Simulation summary

When the reaction O-H* + MoO2Cl2 → O-MoO2Cl* + HCl on OH-terminated 4H-SiC(0001) (one OH per surface Si atom) (cell footprint 0.98 nm², gas pressure set to 10 Pa) is calculated with transition-state theory on r2SCAN+rVV10 (remark: this method missed its lab check on sticking probabilities; a higher saddle may lie on the way; a lower path may exist; on the hexagonally stacked one of this polytype's two terraces), the Arrhenius activation energy Ea with the adsorbed state as initial state, T = 250 °C is 0.57 eV, the log10 of the first-order pre-exponential factor for reaction of the adsorbed species in s⁻¹ at 250 °C is 10.3, the log10 of the surface reaction rate constant relative to the adsorbed state, k in s⁻¹, T = 250 °C is 4.8, the log10 kr (reverse reaction, kr in s⁻¹) at 250 °C is 1.8 and the log10 of the reaction probability per surface collision at 250 °C is -8.4.

When SiFN(CH3)2 on Si-terminated NbSi2(10-12) is calculated with r2SCAN+rVV10//rev-vdW-DF2 (remark: the same calculation in rev-vdW-DF2 missed its lab check), the formation energy against CH4(g), NH3(g), SiH4(g), HF(g) and H2(g) is -0.84 eV.

When AuCd-type IrMo (r²SCAN meta-GGA geometry, axes labelled c, a, b from longest to shortest) is calculated with r2SCAN + Boltzmann transport with a constant mean free path (remark: this method missed its lab check), the ordinary low-field Hall coefficient RH for B ∥ a at 295 K (negative for electrons) is 1.87 ×10⁻¹⁰ m³/C, the ordinary Hall effect (OHE) coefficient in a weak b-axis magnetic field at 295 K (negative for electrons) is 1.62 ×10⁻¹⁰ m³/C, the normal Hall coefficient at 295 K in a weak magnetic field parallel to c (negative for n-type conduction) is 0.684 ×10⁻¹⁰ m³/C and the ordinary ⟨RH⟩ (295 K, B → 0, orientation average) is 1.39 ×10⁻¹⁰ m³/C.

We ran transition-state theory on rev-vdW-DF2//r2SCAN+rVV10 on the reaction [C4H9O3P]H* + Hf(NMe2)4 → [C4H9O3P]Hf(NMe2)3* + HNMe2 (Hf(NMe2)4 = tetrakis(dimethylamido)hafnium) at a full inhibitor layer of butylphosphonic acid (bound by BuPO3H2 + OH* → PC4H10O3* + H2O; 5.6 per nm²), less one molecule per cell, on Cu2O(100) model of the Cu native oxide, with 5.6 bridging OH sites per nm² (cell footprint 1.43 nm², gas pressure set to 10 Pa) (remark: not checked against measurements; a higher saddle may lie on the way; a surface atom is drawn up, over an unknown barrier; from a constrained structure, not a true saddle; includes a rearrangement of the surface; its electronic state is in doubt; other bonds change too; the reference layer relaxed to a lower form; the top may be a constrained point on the way into the layer; with estimated vibrations) and found that its log10 kr (reverse reaction, kr in s⁻¹) at 250 °C is -7.7.

We ran optB88-vdW on rev-vdW-DF2 geometries on an ordered monolayer of the sulfonic acid C6H6O3S (R-SO3H → RSO3* + ½ H2, R = phenyl) on clean Cu(111) single-crystal surface (4.55 molecules per square nanometre, with 2 in the computational cell) (remark: this kind of calculation missed its lab check; such changes were mostly too negative; noisy by about 0.05 eV) and found that its change in work function after coating (Δφ) is -2.15 eV.

We ran r2SCAN with HSE06 band edges on O_{F} in sellaite (F2Mg) (at the chemical-potential limit giving the lowest formation energy, Δμ(O) = -1.1 eV, Δμ(F) = -3.34 eV (elemental references)) (remark: not checked against measurements) and found that its formation energy (charge +1, Fermi level at VBM) is 0.32 eV, its formation energy (charge 0, Fermi level at VBM) is 1.72 eV, its formation energy (charge -1, Fermi level at VBM) is 6.88 eV and its defect formation enthalpy with the Fermi energy at midgap is 1.72 eV.

When gaseous HfCl⁻ (triplet, anion of: hafnium monochloride) is calculated with B2GP-PLYP-D3(BJ)//ωB97X-D3(BJ) (remark: the singlet is spin-contaminated, so the true gap is probably about twice this), the relative electronic energy of the singlet (triplet = 0) is 0.13 eV.

When the Ge_{Si}-V_{O} complex in low quartz (O2Si) (charge +1, spin 1/2, about C1 symmetry, nucleus: Si with 4 O at 1.61 to 1.62 Å, 3.2 Å from the atom with the most spin) is calculated with hybrid DFT (HSE06) (remark: this charge is never the stable one; the isotropic part lacks core polarization), the isotropic hyperfine constant a(²⁹Si) is -24.8 MHz and the ²⁹Si anisotropic hyperfine parameter b (with A∥ = a + 2b) is -2.23 MHz.

We ran r2SCAN ΔSCF on r2SCAN+rVV10 geometries on an N atom (bonded to 2 C and Si, and to Mg of the surface) of intact adsorbed SiMe3(NMe2) on clean MgO(100) slab (coverage 0.71 × 10¹⁴ cm⁻²) (remark: not checked against measurements) and found that its XPS chemical shift of N 1s with respect to N bonded to 2 C and one Si in gaseous (dimethylamino)trimethylsilane is 0.01 eV, its initial-state contribution to the N 1s core-level shift relative to N bonded to 2 C and Si in gas-phase SiMe3(NMe2) is 1.02 eV and its screening part of the nitrogen 1s core-level shift measured from N with 2 C and one Si as bonded neighbours in SiMe3(NMe2) vapour is -1.01 eV.

When Si on Mo's site paired with one Mo vacancy in cubic Mo3Si in Pm-3n is calculated with DFT (r2SCAN) (remark: this method missed its lab check on diffusion in compounds), the effective defect formation energy in the stoichiometric compound at 300 °C is 3.78 eV.

We ran rev-vdW-DF2//r2SCAN+rVV10 on the reaction CF3COOH → C2O2F3* + H* on NH2/NH-terminated amorphous Si3N4 (4.3 NH2/nm², 4.3 NH/nm²) (1.16 nm² supercell) (remark: not checked against measurements; its edge-sharing tetrahedra may be unusually reactive; one patch of a glass that a learned potential made; the slab has a lower form) and found that its reaction energy to the adsorbed products, relative to the separated reactants is -1.35 eV.

We ran ωB97M-V//ωB97X-D3(BJ) on the gas-phase DEA reaction AlF(NH2)2 + e⁻ → Al(NH2)2 + F⁻ (remark: not checked against measurements) and found that its thermochemical threshold Eth(0 K) is 3.62 eV.

We ran LAK on LaRh6Ge4 in P-6m2 (r2SCAN structure) and found that its average Fermi velocity is 4.59 ×10⁵ m/s.

When wurtzite-type AlN with Sc substituting 16.7% of the cations in c-axis-oriented columns (unstressed, Al40Sc8N48 simulation cell, polarization switching of 48 f.u. along the lowest unconstrained path identified) is calculated with HSE06 on r2SCAN+rVV10 geometries, the computed band gap (at the transition state) is 4.3 eV.

When the second intermediate in the aqueous cleavage of the Si-Si bond of SiH(OH)-Si on an edge of a ten-atom cage cut from silicon and capped with H, as on a (100) face (a cluster model of silicon) by F⁻ (3 further explicit waters, etchant at 1 mol/L, associative path; at this point: with the bond broken and a new group on the center) is calculated with B3LYP-D4/C-PCM, the Si–Si distance to the leaving group is 4.209 Å, the length of the new Si-F bond is 1.637 Å and the angle between the newly bound group and the leaving group at the reaction center is 101 deg.

When P_{Ti} in rutile O2Ti is calculated with DFT (r2SCAN), the shortest P–O separation, defect charge +1 is 1.71 Å, the off-center displacement of P (charge state +1) is 0.01 Å, the shortest P–O separation, defect charge 0 is 1.70 Å and the off-center displacement of P (charge state 0) is 0.04 Å.

We ran HSE06 on r2SCAN geometries on an O atom (bonded to 1 Ga and 3 Zn at 1.81 to 2.20 Å) in amorphous gallium zinc oxide with an atomic Ga:Zn ratio of 1:5 (undefected host, quenched structure no. 1) (remark: such values missed their lab check; a learned potential made the glass) and found that its electric quadrupole coupling constant C_Q of the O-17 nucleus is 3.60 MHz.

We ran ωB97X-D3(BJ) on gaseous GeCl3(dmae)⁻ (doublet, rearranged, anion of: trichloro(2-dimethylaminoethoxy)germane) and found that its closest Ge-Cl distance is 2.237 Å, its distance between the germanium and oxygen atoms is 1.806 Å and its distance between the germanium and nitrogen atoms is 2.808 Å.

When an O atom (bonded to 1 In and 3 Zn; to 2 In and 2 Zn without the defect; 3.87 Å from the defect) at an O vacancy (charge 0; the missing O was bonded to 1 In, 1 Ga and 1 Zn; nearest metals Ga at 1.4 Å, Zn at 1.8 Å, In at 2.2 Å, Zn at 3.0 Å and In at 3.5 Å) in InGaZnO4 in a low-density amorphous state at 5.24 g/cm³ is calculated with DFT (r2SCAN) (remark: such values missed their lab check; a learned potential made the glass), the electric quadrupole coupling constant C_Q of the O-17 nucleus is -2.74 MHz and the EFG asymmetry parameter η is 0.62.

When a surface O atom (bonded to H and 2 Al, and to Hf of the adsorbate; donating an H bond to O; 1.5 Å below the adsorbate-free surface's top heavy atom) beside intact adsorbed Hf(OMe)4 on amorphous Al2O3 with 7.2 OH groups/nm² (coverage 0.90 × 10¹⁴ cm⁻²) is calculated with r2SCAN+rVV10 (remark: one small patch, and a learned potential made the glass; the surface is metastable, as it has a lower form; partly dissociated, with a bond stretched by over 18%; a bond of the surface opens), the O–H bond length is 0.99 Å, the shortest O-Al bond distance is 1.83 Å, the largest bond length d(O–Al) is 1.93 Å, the O–Hf bond length to the adsorbate is 2.26 Å and the donated H-bond length (H···O) is 1.79 Å.

When one H substituting for O in amorphous In-Ga-Zn oxide (In:Ga:Zn = 10:1:1) (site-averaged value) is calculated with DFT (r2SCAN) (remark: a learned potential made the glass; not checked against measurements; in r2SCAN it would probably ionise first at some sites), the minimum barrier for a single hop converting M–H to hydroxyl, q = +1 is 1.08 eV and the lowest Em for one H jump from metal to metal, charge +1 is 1.63 eV.

We ran r2SCAN+rVV10 on Ce-doped polar orthorhombic Hf0.5Zr0.5O2 (Pca2₁) with Ce on 6.25% of cation sites (uniform switching through the tetragonal structure, (001) film, ε_biax = -1%, one quasirandom Hf15Zr15Ce2O64 cell) (remark: not checked against measurements) and found that its polarization switching barrier is 52.4 meV per formula unit, its relative energy of the reversed state (initial state = 0, dopants not redistributed) is 2.8 meV per formula unit and its half of the polarisation reversal 2P_s along the c-axis is 54.4 μC/cm².

When NbCl4(OH2)⁺ formation from gas-phase NbCl5(OH2) (e⁻ + NbCl5(OH2) → NbCl4(OH2)⁺ + Cl + 2e⁻) is calculated with B2GP-PLYP-D3(BJ)//ωB97X-D3(BJ) (remark: not checked against measurements), the thermochemical threshold Eth(0 K) is 10.31 eV.

When the gas-phase dissociative ionization e⁻ + GaEtCl2 → GaCl2 + C2H5⁺ + 2 e⁻ is calculated with r2SCAN-D4//ωB97X-D3(BJ) (remark: not checked against measurements), the thermochemical threshold Eth(0 K) is 11.05 eV.

We ran ωB97M-V//ωB97X-D3(BJ) on the gas-phase reaction SiCl3(CH2CH2CH3) + Si(CH3)(OSiH3)3 → SiCl2(CH3)(CH2CH2CH3) + SiCl(OSiH3)3 (second reactant: a molecular model of a methyl; surface modeled: a low-k organosilicate) (remark: not checked against measurements) and found that its enthalpy change of the reaction at 298 K is -5.4 kJ/mol, its ΔrG(100 °C, 1 bar) is -14.2 kJ/mol, its ΔrG(200 °C, 1 bar) is -15.8 kJ/mol, its ΔrG(300 °C, 1 bar) is -17.3 kJ/mol and its ΔrG(400 °C, 1 bar) is -18.7 kJ/mol.

We ran DFT (r2SCAN) on an extra La atom in amorphous Ga2O3 (charge +3, Fermi level at mid-gap, mean over cells' lowest sites) (remark: not checked against measurements; a learned potential made the glass) and found that its E_sol vs. bulk La is -7.41 eV and its formation energy with μ_La set to the energy of an isolated La atom is -11.34 eV.

When an O atom (neighbours Ga at 1.89 Å (which has 3 O), In at 2.21 Å (5 O), In at 2.29 Å (6 O), In at 2.37 Å (6 O); 2.66 Å from the defect) at an O vacancy (charge +1; the missing O was bonded to 3 In and 1 Ga; nearest metals Ga at 1.9 Å, In at 2.1 Å, In at 2.4 Å, In at 2.5 Å and In at 3.7 Å) in amorphous indium gallium oxide with an atomic In:Ga ratio of 3:1 is calculated with HSE06 on r2SCAN geometries (remark: not checked against measurements; a learned potential made the glass; this form is never the stable one in HSE06), the A_iso(¹⁷O) is -56.5 MHz, the ¹⁷O hyperfine tensor eigenvalue closest to zero is -44.7 MHz, the intermediate-magnitude principal value of the ¹⁷O hyperfine tensor is -45.2 MHz and the principal value of A(¹⁷O) with the largest magnitude is -79.5 MHz.

When F on O's site next to a vacancy of Ga in β-Ga2O3 in C2/m (charge +1, spin 3/2, on the Ga site with 4 O at a mean 1.84 Å and the O site with 3 Ga at a mean 1.91 Å, about Cs symmetry, nucleus: Ga with 4 O at 1.82 to 1.87 Å, 1.87 Å from the atom with the most spin, mean of 2 alike) is calculated with PBEsol on HSE06 geometries (remark: the ground state is unsure), the ⁶⁹Ga nuclear quadrupole coupling eQV_zz/h is -17.6 MHz and the local spin population from Voronoi analysis is -0.005 electrons.

When SiF adsorbed on Ni-terminated δ-Ni2Si(100) (axes b < a < c) is calculated with RPBE//rev-vdW-DF2 (remark: the same calculation in rev-vdW-DF2 missed its lab check), the energy of formation from HF(g), SiH4(g) and H2(g) is -1.69 eV.

When gadolinium-doped Hf0.5Zr0.5O2 in the polar Pca2_1 phase, Gd on 6.25% of cation sites with compensating V_O on 1.56% of O sites (ε_biax = 0%, (001) film, one Hf15Zr15Gd2O63 SQS, monodomain, axes: 1 long, 3 along P (P = 0 in fluorite)) is calculated with DFT (LDA) (remark: not checked against measurements), the stiffness coefficient C11 is 392 GPa, the stiffness coefficient C22 is 385 GPa, the stiffness coefficient C33 is 374 GPa, the stiffness coefficient C23 is 132 GPa, the stiffness coefficient C13 is 132 GPa and the stiffness coefficient C12 is 164 GPa.

We ran scalar-relativistic r2SCAN on a single gas-phase pair of neutral Si and Sr atoms (lowest-energy electronic state found) and found that its highest occupied molecular orbital (HOMO) energy at r = 1.1 Å is -3.60 eV, its highest occupied molecular orbital (HOMO) energy at r = 1.2 Å is -3.62 eV, its highest occupied molecular orbital (HOMO) energy at r = 1.3 Å is -3.65 eV, its highest occupied molecular orbital (HOMO) energy at r = 1.4 Å is -3.64 eV, its highest occupied molecular orbital (HOMO) energy at r = 1.5 Å is -3.58 eV and its highest occupied molecular orbital (HOMO) energy at r = 1.6 Å is -3.49 eV.

When the reaction CCHCHCCHC* → CCHCHC* + CHC* on Si-terminated C49-TiSi2(021) (axes a < c < b) is calculated with r2SCAN+rVV10//rev-vdW-DF2 (remark: the same calculation in rev-vdW-DF2 missed its lab check), the forward activation barrier from the adsorbed reactant is 1.37 eV.